- MgVO2 in R-3m: HSEsol computed VBM–CBM gap 3.19 eV
- triclinic BGe₁₁Mn₁₁O₃₆Sc in P1: HSE computed VBM–CBM gap 2.81 eV
- rhombohedral Li₅N₃Zn₂ in R3m: HSE computed VBM–CBM gap 1.71 eV
- rhombohedral GeO₆Sr₂Zr in R3̄: HSE computed VBM–CBM gap 6.06 eV
- tetragonal Li₃NdOSe₂ in P4/nmm: r2SCAN+rVV10 (remark: 4f levels left out) computed VBM–CBM gap 3.21 eV
- monoclinic Al₂O₅Ti in C2/c: HSE computed VBM–CBM gap 4.15 eV
- trigonal As₁₂Ga₂₃Ge₂P₁₁ in P3m1, nonmagnetic calculation: HSE computed VBM–CBM gap 1.01 eV
- monoclinic C₁₂CuN₁₂Na₁₁O₁₂ in C2: HSE computed VBM–CBM gap 4.45 eV
- orthorhombic Al₃BC₃ in Imm2: HSE06 with spin-orbit coupling computed VBM–CBM gap 1.46 eV
- tetragonal AsGa₄Sb₃ in I4̄2m: HSE computed VBM–CBM gap 0.88 eV [expt.: GaAs0.25Sb0.75 (alloy, F-43m): band gap 0.68 eV (polycrystal, 300 K, optical)]
- AgIn3Se5 in Cm: r2SCAN+rVV10 computed VBM–CBM gap 0.29 eV
- hexagonal Ba₃O₉Rh₂ in P6₃/mmc: HSE computed VBM–CBM gap 2.03 eV